First-principles data

Calculations on substitutional Ge neighboring N at an interstitial site in Si (charge 0, spin 1/2, about Cs symmetry, nucleus: Si with 1 N at 1.77 Å and 4 Si at 2.33 to 2.66 Å, 2.66 Å from the atom with the most spin) with PBEsol on HSE06 geometries (remark: rough, as it's sensitive to the k-mesh; the isotropic part lacks core polarization) yield a ²⁹Si Fermi contact term of -25.7 MHz and a ²⁹Si anisotropic hyperfine parameter b (with A∥ = a + 2b) of -1.13 MHz.